DFT results

With DFT (r2SCAN), we obtain for rocksalt RhN (remark: the magnetic order is undecided) a net moment of 0.09 μB/atom.
Calculations on K2CuBeCl6 (space group P21/m) with r2SCAN+rVV10 yield a net moment of 0.00 μB/atom.
Calculations on Cr3Cs2SbTe2 (space group Amm2, no. 38) with DFT (r2SCAN) yield a net moment of 0.00 μB/atom.
Calculations on PdTcS3O12 (space group R-3, no. 148) with DFT (r2SCAN) yield a net moment of 0.00 μB/atom.
Calculations on TiZnNa2O4 (space group P21, no. 4) with DFT (r2SCAN) yield a net moment of 0.00 μB/atom.
Calculations on Y2CSe (space group R-3m, no. 166) with DFT (r2SCAN) yield a net moment of 0.00 μB/atom.
Calculations on NbScO4 (space group P21/c, no. 14) with DFT (r2SCAN) yield a net moment of 0.00 μB/atom.
Calculations on Ni2(BO3)F (space group Pna21) with r2SCAN+U (remark: the magnetic order is undecided) yield a net moment of 0.00 μB/atom.
Calculations on Cd4Ag2PdRh (space group P4mm, no. 99) with r2SCAN+rVV10 yield a net moment of 0.00 μB/atom.
With DFT (r2SCAN), we obtain for CaBeVN3 (space group P21) a net moment of 0.00 μB/atom.
Calculations on MoBeN2 (space group Pnnm, no. 58) with DFT (r2SCAN) yield a net moment of 0.00 μB/atom.
With DFT (r2SCAN), we obtain for TlPd2 (space group Pnma, no. 62) a net moment of 0.00 μB/atom.